Calculations on LiNd$_{2}$HO$_{3}$ [#71] with r2SCAN yield a per-axis rms displacement of Li atoms from equilibrium at 0 K of 0.082 Å, a per-axis rms displacement of Nd atoms from equilibrium at 0 K of 0.031 Å, a per-axis rms displacement of O atoms from equilibrium at 0 K of 0.058 Å and a per-axis rms displacement of H atoms from equilibrium at 0 K of 0.134 Å.
With r2SCAN, we obtain for Gd$_{2}$ReO$_{5}$ [#85] a per-axis rms displacement of Gd atoms from equilibrium at 0 K of 0.031 Å, a per-axis rms displacement of Re atoms from equilibrium at 0 K of 0.026 Å and a per-axis rms displacement of O atoms from equilibrium at 0 K of 0.056 Å.
Calculations on ordered Fe$_{3}$Ge$_{0.5}$Si$_{0.5}$ [#123] with r2SCAN yield a per-axis rms displacement of Fe atoms from equilibrium at 0 K of 0.040 Å, a per-axis rms displacement of Ge atoms from equilibrium at 0 K of 0.038 Å and a per-axis rms displacement of Si atoms from equilibrium at 0 K of 0.048 Å.
With r2SCAN, we obtain for RbGa$_{3}$(SeO$_{3}$)$_{2}$F$_{6}$ [#186] a per-axis rms displacement of Rb atoms from equilibrium at 0 K of 0.067 Å, a per-axis rms displacement of Ga atoms from equilibrium at 0 K of 0.039 Å, a per-axis rms displacement of Se atoms from equilibrium at 0 K of 0.039 Å, a per-axis rms displacement of O atoms from equilibrium at 0 K of 0.062 Å and a per-axis rms displacement of F atoms from equilibrium at 0 K of 0.063 Å.